Simulation summary

r2SCAN run on NiSi2 (Fm-3m, no. 225), Cu diffusion by exchange with a vacancy, Si-site substitutional–vacancy pair, vacancy also on the Si site (remark: not checked against measurements; activation energies built on it missed their lab check) finished: migration barrier (in all three dimensions) = 1.59 eV, top of the highest hop in which the guest moves (above the lowest guest-vacancy pair) = 1.59 eV
r2SCAN+rVV10 run on bare Si(100), with buckled dimers (p(2×2)), band of the antisymmetric N-C stretch of CH3 bonded to N (the highest in wavenumber of 3 such; one mode per cell) at the reacting site after the step HfCp(NMe2)3 → Hf(C5H5)(NMe2)2* + NMe2*, 1.2 nm² cell (remark: not checked against measurements; the product may have lower forms) finished: infrared intensity (per cell, field normal to the surface) = 2.8 km/mol
r2SCAN-D4//ωB97X-D3(BJ) run on product complex for the gas-phase ligand-exchange reaction W(CH3)3F3 + Al(CH3)3 → W(CH3)4F2 + Al(CH3)2F, total electron spin 0 (remark: not checked against measurements) finished: enthalpy at 298 K relative to the separated reactants = -154.4 kJ/mol
ωB97M-V/SMD//B3LYP-D4 run on Si etch reaction in which OH⁻(aq) accompanied by N(CH3)4⁺(aq) cleaves the Si-Si bond of the model cluster SiH2F-SiH3, 3 additional explicit water molecules, 1 M preassociated etchant, associative pathway (remark: this method missed its lab check; no saddle was found, so a constrained structure stands in for it) finished: electronic energy of the first transition state relative to the separated reactants (Si-O forms) = -23.8 kJ/mol
r2SCAN+rVV10 run on Zn-doped antipolar orthorhombic Pbca ZrO2 with 3.12% Zn on the cation sites and 1.56% charge-compensating O vacancies on the O sites, coherent with the (001) plane of the polar phase at -2% biaxial strain, in its own most stable orientation, one SQS supercell (Zr31ZnO63) (remark: not checked against measurements) finished: energy relative to the polar Pca21 film = -39.5 meV per formula unit
r2SCAN run on amorphous In-Ga-Zn oxide (In:Ga:Zn = 2:1:2), O atom (bonded to 3 In and 1 Ga; 2.81 Å from the defect) at an O vacancy (charge 0; the missing O was bonded to 2 In, 1 Ga and 1 Zn; nearest metals Zn at 1.5 Å, Ga at 1.6 Å, In at 2.7 Å, In at 2.7 Å and Zn at 3.2 Å) (remark: not checked against measurements; a learned potential made the glass; with the core hole its sign may differ) finished: initial-state O 1s binding-energy shift (relative to its element's mean in the defect-free film) = -0.06 eV, initial-state O 1s binding-energy shift (relative to the same atom without the defect) = 0.15 eV
PBEsol on HSE06 geometries run on SiO2/Si(001) (model 3), Si vacancy with added H (charge +1; 3.1 Å into the Si from the interface; nearest its centre are H at 0.6 Å, Si at 1.9 Å and Si at 2.1 Å) in a stack (remark: atoms' shifts narrowly missed their lab check; one small model of the interface; atoms move off their sites) finished: initial-state Si 2p binding-energy shift caused by the defect (one atom 3.5 Å from the defect's centre) = 0.10 eV, initial-state Si 2p binding-energy shift caused by the defect (one atom 3.6 Å from the defect's centre, the 3rd highest in value of 3 sorts there) = 0.00 eV, initial-state Si 2p binding-energy shift caused by the defect (one atom 3.6 Å from the defect's centre, the 2nd highest in value of 3 sorts there) = 0.24 eV, initial-state Si 2p binding-energy shift caused by the defect (one atom 3.6 Å from the defect's centre, the highest in value of 3 sorts there) = 0.33 eV, initial-state Si 2p binding-energy shift caused by the defect (one atom 3.8 Å from the defect's centre) = 0.14 eV, initial-state Si 2p binding-energy shift caused by the defect (one atom 3.9 Å from the defect's centre) = 0.36 eV
harmonic transition-state theory on rev-vdW-DF2 run on the reaction Sc(Me-amd)Cp2* → ScCp2* + Me-amd* on Al/Sc-terminated Al3Sc(111) precovered with 10.3 Sc per nm², 2.03 nm² cell, Me-amd: N,N'-dimethylacetamidinate (remark: this method missed its lab check on clean surfaces' barriers; the program warned about an electronic state; an adsorbate's ring lies on the surface, and has nearly left its metal; an adsorbed state may be short-lived; it may split as it lands; the barrier may be far too high, as the path may not begin at the reactant's lowest pose; may be too fast, as any rise to the separated fragments isn't counted) finished: log10 of the forward rate constant in s⁻¹ (200 °C) = 1.7, log10 of the forward rate constant in s⁻¹ (300 °C) = 3.7, log10 of the forward rate constant in s⁻¹ (400 °C) = 5.2
transition-state theory on PBEsol with r2SCAN+rVV10's prefactor run on a single Zn adatom at a close-packed step of Mo(110) (remark: the same calculation in r2SCAN+rVV10 missed its lab check on barriers) finished: rate per path of hopping on the terrace (25 °C) = 1e+08 s⁻¹, rate per path of hopping on the terrace (100 °C) = 7.4e+08 s⁻¹, rate per path of hopping on the terrace (250 °C) = 6.9e+09 s⁻¹, rate per path of hopping on the terrace (400 °C) = 2.4e+10 s⁻¹
r2SCAN run on TiN (Fm-3m, no. 225), Sn diffusion by exchange with a vacancy, at a N lattice site with a paired N vacancy, rich limits bounded by the pure elements or by spontaneously forming vacancies, no competing compounds included (remark: this method missed its lab check; diffusion in real samples may be far faster) finished: activation energy of diffusion with equilibrium vacancies (Ti-rich) = 2.84 eV, activation energy of diffusion with equilibrium vacancies (N-rich) = 5.06 eV
r2SCAN+rVV10 run on Si0.5Ge0.5(100)-p(2×2) (clean, asymmetric-dimer model), N atom (bonded to 2 C and Si) of intact adsorbed SiMe2(NMe2)2, adsorbed at an areal density of 0.82/nm² (remark: one random arrangement of the alloy; at best metastable, as a reacted form is lower) finished: bond length N-C = 1.45 Å, bond length N-Si = 1.72 Å, height above the adsorbate-free surface's top heavy atom = 4.0 Å
r2SCAN run on amorphous ternary oxide containing indium and gallium in a mole ratio of 1 to 1, O atom (bonded to 3 In and 1 Ga; 3.79 Å from the defect) at interstitial H (charge +1; as a hydroxyl; nearest metals In at 2.5 Å, In at 2.6 Å, In at 2.7 Å, Ga at 2.8 Å and Ga at 2.8 Å) (remark: such values missed their lab check; a learned potential made the glass; includes a lasting rearrangement of the glass; the sign means little, as η is near 1) finished: quadrupole coupling C_Q of ¹⁷O = -2.13 MHz, field-gradient asymmetry η = 0.90
r2SCAN+rVV10 run on bilayer of α-In2Se3-type Al2Se3 (fourfold side down) on α-In2Se3-type Al2Se3 (fourfold side up) with its upper layer shifted 5/12 of the cell's long diagonal from AcBbA AbBcA stacking, sites lettered from the bottom, anions in capitals, AcBbA BcCaB is at 1/3 (remark: not checked against measurements) finished: energy relative to AcBbA BcCaB stacking = 7.63 meV per unit cell, interlayer spacing between the facing atomic planes = 3.396 Å, electrostatic potential step (vacuum above minus below) = 5.9 mV
HSE06 run on HfZrO4 (Pc, no. 7), vacancy-vacancy pair (VZr–VO), 1Hf+2Zr-coordinated O site (mean 2.11 Å), net spin polarization 1 μB in the -1 charge state and 0 μB in the -2 charge state (remark: one charge is never the lowest (negative U)) finished: mass-weighted displacement ΔQ between the charge states (-1/-2) = 3.49 amu^½ Å, largest displacement of an atom between the charge states (-1/-2) = 0.32 Å
binary-encounter-Bethe (BEB) theory on Hartree-Fock orbitals with an ωB97M-V threshold run on gaseous Mn(iPr-amd)2, name: bis(N,N'-diisopropylacetamidinato)manganese (remark: not checked against measurements; its ionization threshold is unsure) finished: peak total electron-impact ionization cross section = 51.8 Å², electron energy at the peak of the ionization cross section = 78 eV
r2SCAN ΔSCF on r2SCAN+rVV10 geometries run on (101)-oriented α-cristobalite SiO2 with a single-silanol surface concentration of 4.9 × 10¹⁴ cm⁻², N atom (in a molecule with no bond to the surface; bonded to C and W; one of 2 alike) of intact adsorbed W(NtBu)2(NMe2)2, adsorbed at an areal density of 0.61/nm² (remark: its lab check passed, but had no case like this) finished: core-level N 1s binding energy (from the vacuum level of the adsorbate-free surface, calibrated to one measured line) = 402.68 eV